Formula, Case, Method, Remark, Work function φ [eV]
GeSSe, "I substituting for S in a sheet, 1 in 12", PBE, doubtful, 5.77